In<sub>2</sub>GaAlP<sub>4</sub> in R3m, point defect V<sub>P</sub><sup>0</sup> (next to 1 Ga and 3 In), 32 atoms per supercell, pure elements as reference | r2SCAN (remark: doubtful: it includes the strain energy of another functional's geometry) | formation energy 2.8 eV
SnSi3Ge4 in Amm2, neutral H interstitial, 32-atom cell, from the pure elements | BLYP (remark: doubtful: it includes the strain energy of another functional's geometry) | formation energy 1.3 eV
InGa3SeS3 in P3m1, neutral In-on-Ga antisite (site 1 of 3), 32-atom cell, from the pure elements | PBE+D3(BJ) | formation energy 0.3 eV
Sn<sub>3</sub>SSe<sub>5</sub> in P31m, point defect V<sub>Sn</sub><sup>0</sup>, 27 atoms per supercell, pure elements as reference | LDA (remark: doubtful: the cell, or its vacuum, may be too small for this result) | formation energy 2.7 eV
NbWC<sub>2</sub> in P-6m2, point defect V<sub>W</sub><sup>0</sup>, 32 atoms per supercell, pure elements as reference | SevenNet-0 (machine-learned potential) | formation energy 2.0 eV
CaMg<sub>2</sub> in P6<sub>3</sub>/mmc, point defect Mg<sub>Ca</sub><sup>0</sup>, 36-atom cell, Mg-rich growth conditions | LDA (remark: doubtful: it includes the strain energy of another functional's geometry) | formation energy 0.4 eV
GeSiN<sub>2</sub>O in Cc, point defect N<sub>i</sub><sup>0</sup>, 30 atoms per supercell, pure elements as reference | LDA | formation energy 3.3 eV
ordered Mg<sub>0.5</sub>Zn<sub>0.5</sub>O in P-4m2, point defect V<sub>Mg</sub><sup>0</sup>, 64 atoms per supercell, pure elements as reference | r2SCAN | formation energy 9.0 eV
Sn<sub>3</sub>GeSi<sub>2</sub>N<sub>8</sub> in Pm, point defect V<sub>N</sub><sup>0</sup> (site 6 of 8), 28 atoms per supercell, pure elements as reference | PBE (remark: doubtful: it includes the strain energy of another functional's geometry) | formation energy 1.3 eV
GeSiO4 in P21/c, neutral Ge-on-Si antisite, 36-atom cell, from the pure elements | AM05 (remark: doubtful: it includes the strain energy of another functional's geometry) | formation energy 3.3 eV
ordered Ba<sub>0.25</sub>Sr<sub>0.75</sub>F<sub>2</sub> in Pm-3m, point defect Ba<sub>i</sub><sup>0</sup>, 24 atoms per supercell, pure elements as reference | PBE | formation energy 4.8 eV
LuTiSi in P4/nmm, neutral Ti vacancy, 24-atom cell, from the pure elements | r2SCAN | formation energy 2.7 eV